First-principles data

formula  space group  method  mean atomic volume [Å³/atom]
rhombohedral NaLiMgSn₂Se₄  #160  r2SCAN+rVV10  25
monoclinic Ag₂CdSiSeS₃  #8  hybrid DFT (HSE06)  23